Calculated properties

With r²SCAN, we obtain for tetragonal NaBa2CuO4 (P4/mmm) a formation energy per atom of -1.99 eV/atom.